Simulation summary

Within r2SCAN+rVV10, Cu2Be3Te4 [Pm] is found to have a shear modulus of 35.7 GPa and a Young's modulus of 89.8 GPa.

Ca2WRe2O12 [C2/c] was studied in r²SCAN, where its bulk modulus equals 42 GPa.

Hf2TiPt2AuZn3 [Cmcm] was studied in PBEsol, where its shear modulus equals 42 GPa and its Young's modulus equals 117 GPa.

ZnGa12O19 [R-3] was studied in r²SCAN, where its density equals 5.98 g/cm³, its energy above competing phases equals 30 meV/atom and its cohesive energy equals 4.84 eV/atom.

Within r²SCAN, the Cs4VSe4(100) surface [P42/nmc] is found to have a surface energy of 0.18 J/m2.

Within r2SCAN+rVV10, the Zn2GeSiAs4(102) surface [I-42m] is found to have an ionization energy of 5.14 eV.

Within HSE06, K2Cd2(SO4)3 [P213] is found to have a calculated band gap of 5.85 eV.

BaNiO3 [P63/mmc] (temperature: 300) was studied in Boltzmann equation in PET-MAD, on a structure that the potential relaxed and DFT didn't, where its mean lattice thermal conductivity at 300 K by the Boltzmann equation in a learned potential equals 17.21 W/(m K), its lattice thermal conductivity in its best direction at 300 K by the Boltzmann equation in a learned potential equals 45.36 W/(m K), its lattice thermal conductivity in its worst direction at 300 K by the Boltzmann equation in a learned potential equals 3.14 W/(m K), its ratio of the best direction's lattice thermal conductivity to the worst's at 300 K by the Boltzmann equation in a learned potential equals 14.47, its mean lattice thermal conductivity with one isotope of each element at 300 K by the Boltzmann equation in a learned potential equals 18.34 W/(m K) and its mean width of the phonons, as a share of their frequency, at 300 K by the Boltzmann equation in a learned potential equals 1.37 %.

Within isotropic Eliashberg theory in PBEsol, TiNb2C3 [P-3m1] is found to have a superconducting temperature by isotropic Eliashberg theory of 5.5 K.

MgS [P42/mnm] (temperature: 300, mass of: Mg, mass: 54.9) was studied in Boltzmann equation in PET-MAD, on a structure that the potential relaxed and DFT didn't, with Mg's mass set to 54.9, where its mean lattice thermal conductivity at 300 K by the Boltzmann equation in a learned potential, with one element's mass changed equals 15.20 W/(m K), its lattice thermal conductivity in its best direction at 300 K by the Boltzmann equation in a learned potential, with one element's mass changed equals 18.25 W/(m K), its lattice thermal conductivity in its worst direction at 300 K by the Boltzmann equation in a learned potential, with one element's mass changed equals 13.68 W/(m K), its ratio of the best direction's lattice thermal conductivity to the worst's at 300 K by the Boltzmann equation in a learned potential, with one element's mass changed equals 1.33, its mean lattice thermal conductivity with one isotope of each element at 300 K by the Boltzmann equation in a learned potential, with one element's mass changed equals 16.03 W/(m K) and its mean width of the phonons, as a share of their frequency, at 300 K by the Boltzmann equation in a learned potential, with one element's mass changed equals 1.12 %.

Within r²SCAN, Sc3C4 [I4/m] is found to have a density of 3.58 g/cm³, a cohesive energy of 6.59 eV/atom and a states at Fermi level of 0.296 per eV per atom.

VO [C2/m] was studied in r2SCAN+U, where its shear modulus equals 109 GPa and its Young's modulus equals 269 GPa.